First-principles data

When B2 NiMn in Pm-3m is calculated with PBEsol, the lattice constant a is 2.869 Å, the crystal density is 7.986 g/cc, the mean distance to the closest neighbouring atom is 2.485 Å, the shortest Mn–neighbor distance in the first coordination shell is 2.485 Å and the first-shell Mn bond distance (max.) is 2.485 Å. In the lab, it shows a = 2.97 Å (β, cubic, powder, precipitate isolated from aged Fe-Ni-Mn martensite, X-ray diffraction).

We ran vdW-DF-C09 on the barium strontium tin oxide Ba₂SrSn₃O₉ in Cmmm (remark: doubtful) and found that its directional harmonic mean hole mass ⟨1/m_h*⟩⁻¹ is 1.004 mₑ.

When Rh3PtCu4 in P2/m (at 8 GPa) is calculated with r2SCAN, the first-shell Cu bond distance (max.) is 2.671 Å and the (V − V_0)/V_0 is -3.386 %.

We ran SevenNet-l3i5+D3(BJ) (machine-learned potential) on Ca6SO2F6 in P-31m and found that its K_0 is 74 GPa.

When the potassium silver copper telluride K₂AgCuTe₂ in P-6m2 is calculated with SevenNet-0 (machine-learned potential), the lowest ω_opt(Γ) (< 0 if imaginary) is 29.74 cm^-1.

When CaAl2Sb in P4/mmm is calculated with LDA, the density of states N(E) averaged over approximately E_F ± 0.2 eV is 0.437 states/eV per atom.

We ran PBEsol+DMFT on TaNbPd intermetallic in P4/nmm and found that its largest screened d-shell local moment in the paramagnetic phase is 0.104 Bohr magnetons, its largest unscreened (instantaneous) d-shell local moment is 1.726 Bohr magnetons and its quasi-particle mass in units of the bare band mass is 1.050.

When Cu3AgZn2Si2S8 in C2 is calculated with PET-OMAD-S (machine-learned potential), the modulus of rigidity (Hill average) is 31.66 GPa, the Young's modulus (Voigt–Reuss–Hill average) is 84.39 GPa, the Poisson's ratio ν_H in the Hill approximation is 0.333, the polycrystalline longitudinal sound velocity is 5.458 km/s, the polycrystalline transverse sound velocity is 2.734 km/s and the θ_D from elastic constants is 347.2 K.

When C17H15NO4 in P1 (+2% biaxial strain in the (001) plane) is calculated with B3LYP, the calculated bandgap is 3.69 eV.

We ran PBEsol on MnFe₂Al intermetallic in P4/mmm and found that its E_form is -0.13 eV per atom.

We ran PET-OMat-S (machine-learned potential) on Al₂Pt₃Cu₂ intermetallic in R3m (remark: without LO-TO splitting) and found that its ω_max(Γ) is 381 cm^-1.

When Gd2S3-type Y₂O₃ (at 2.5 gigapascals) is calculated with HSE06, the calculated E_g^dir is 4.294 eV. In the lab, Y2O3 (Ia-3) at ambient pressure shows a band gap of 5.6 eV (approximate).

We ran r2SCAN on the scandium silver gallium sulfide ScAg₂GaS₄ in C2 (I-4 site ordering) and found that its V/N is 22.8 Å³ per atom.

When Ti₄MnPd₃ intermetallic in P4/mmm is calculated with LDA, the V/N is 14.1 Å³ per atom.

We ran PBEsol on the beryllium zinc sulfide BeZn₃S₄ in P-43m (remark: without LO-TO splitting) and found that its ω_max(Γ) is 507 cm^-1.

When ScCl3 in P21/c (at 8 GPa) is calculated with HSE06+D3(BJ), the calculated bandgap is 3.96 eV.

We ran TASK on Al₃B₃N₃SbP₂ in P31m ((0001) plane strained biaxially by +1.5%) and found that its median energy of optical excitations is 6.353 eV.

When the zinc selenide ZnSe in R3m is calculated with N12, the directional harmonic mean hole mass ⟨1/m_h*⟩⁻¹ is 0.265 mₑ. Experimentally, ZnSe (phase not stated) has a hole mass of 0.6 m_e (300 K, zincblende and wurtzite not distinguished).

We ran optB88-vdW on Sr2Au3Ag4 in Fmmm and found that its calculated bandgap is 0.00 eV.

When rorisite (CaFCl) in P4/nmm (+2.4% biaxial strain in the (001) plane, other dimensions held) is calculated with PET-OMAD-S (machine-learned potential), the energy relative to the unstrained structure is 8.005 meV per atom and the avg. in-plane stress (+ = tension) is 3.011 GPa.

When FeCo₃Ni intermetallic in Pmm2 (lattice fixed to that of IrCo₃Ni) is calculated with HISS (remark: doubtful: the cells may be in different spin or electronic states, so their differences needn't come from the stated change), the magnetic moment is 0.64 Bohr magnetons per atom.

We ran r2SCAN on ordered Co₃Si₀.₅Ge₁.₅ in Cm and found that its lattice constant a is 11.67 Å, its unit-cell parameter b is 3.824 Å, its lattice parameter c is 6.629 Å, its crystal density is 8.174 g/cc, its mean distance to the closest neighbouring atom is 2.294 Å and its lattice angle β of the conventional cell is 124.6 deg.

We ran HSE06 on Ca2MgMoO6 in P-1 (on the lattice of Sr2MgMoO6) and found that its strong-absorption onset (α = 10 μm⁻¹) is 4.103 eV, its power reflection coefficient at 589 nm is 14.37 %, its n(589 nm) is 2.221, its optical constant k at λ = 589 nm is 0.000, its n(193 nm) is 1.544 and its optical constant k at λ = 193 nm is 0.721.

We ran HISS on MnFe₈Pd₂Ni intermetallic in Pmm2 (uniaxial strain ∥ [001]: -1.2%) and found that its magnetic moment is 2.46 Bohr magnetons per atom.